Calculated properties

LDA gives the Pb3Sn2Se2Te3 (010) surface (space group #44) (d_slab = 9.4 Å) an electron affinity (EA) of 3.96 eV.